DFT-PBEsol predicts that Ta on the B site in cubic BP (neutral defect with 2 unpaired electrons) (remark: from a small supercell, whose images affect the defect strongly) has a distance between Ta and its 4 nearest P neighbours of 2.29 angstrom and a Ta–P stretching force constant for the 4 nearest P neighbors of 18.4 eV/Å².